Simulation summary

- B4CrFe2 in Immm: r2SCAN with spin–orbit coupling m_orb(Cr) for M ∥ a -0.005 μB, m_orb(Fe) for M ∥ a 0.032 μB, Fe orbital moment for magnetization along the b axis 0.018 μB